Computed values

CCHCHCHC adsorbed on N-precovered Ir(111) with 3.9 N atoms per nm², 1.03 nm² cell | optB88-vdW//rev-vdW-DF2 (remark: the same calculation in rev-vdW-DF2 missed its lab check on clean surfaces) | formation energy relative to CH₄(g) and H₂(g) 5.27 eV | shift in adsorption energy vs. the clean surface (positive if weaker) 0.79 eV